First-principles data

rev-vdW-DF2 run on surface decomposition of CH3CN* to CH2CN* + H* on the Si termination of CoSi2(111) finished: C-H distance in the transition state (breaking bond) = 1.90 Å, magnitude of the transition state's imaginary frequency (rigid slab) = 635 cm-1, net Bader charge on the adsorbate in the transition state = -1.88 e, zero-point correction to the forward barrier = -0.18 eV
r2SCAN run on GaN in P6_3mc, Ga vacancy at the a-type threading edge dislocation, Burgers vector 1/3⟨11-20⟩, line along [0001], glide plane (1-100), core structure: 5/7 ring, one defect per 10.4 Å of line (remark: this method missed its lab check in Si) finished: binding energy to the dislocation (positive if they attract, Fermi level 51% of the way up the gap, charge +1 at the core and -1 in the bulk) = 5.15 eV, binding energy to the dislocation (positive if they attract, charge +1) = 6.50 eV, binding energy to the dislocation (positive if they attract, charge 0) = 5.35 eV, binding energy to the dislocation (positive if they attract, charge -1) = 4.53 eV